{"formula": "polar orthorhombic (Pca21) Hf0.5Zr0.5O2 with Ca on 3.12% of the cation sites and compensating vacancies on 1.56% of the O sites", "case": "(001) film at -2% biaxial strain, one quasi-random Zr16Hf15CaO63 cell", "xc": "r2SCAN+rVV10", "effective number of nearest neighbors of Ca": 5.9, "mean bond length of calcium atoms [angstrom]": 2.277, "effective number of nearest neighbors of Hf": 6.7, "mean bond length of hafnium atoms [angstrom]": 2.113, "effective number of nearest neighbors of Zr": 6.7, "mean bond length of zirconium atoms [angstrom]": 2.128}
{"formula": "monoclinic (P21/c) ZrO2 with Ca on 3.12% of the cation sites and compensating vacancies on 1.56% of the O sites", "case": "clamped to the polar phase's (001) plane at -1% biaxial strain, in its own lowest orientation, one quasi-random Zr31CaO63 cell", "xc": "r2SCAN+rVV10", "effective number of nearest neighbors of Ca": 5.9, "mean bond length of calcium atoms [angstrom]": 2.263, "effective number of nearest neighbors of Zr": 6.6, "mean bond length of zirconium atoms [angstrom]": 2.129, "effective number of nearest neighbors of O": 3.4, "mean bond length of oxygen atoms [angstrom]": 2.131}
{"formula": "HfO2 in the tetragonal P42/nmc structure with Ca replacing 3.12% of the cations, charge-balanced by vacancies on 1.56% of the O sites", "case": "epitaxial constraint: polar phase (001), biaxial strain -3%, orientation of lowest energy for this phase, 1 SQS, Hf31CaO63", "xc": "r2SCAN+rVV10", "effective number of nearest neighbors of Ca": 6.6, "mean bond length of calcium atoms [angstrom]": 2.296, "effective number of nearest neighbors of Hf": 6.5, "mean bond length of hafnium atoms [angstrom]": 2.117, "effective number of nearest neighbors of O": 3.3, "mean bond length of oxygen atoms [angstrom]": 2.120}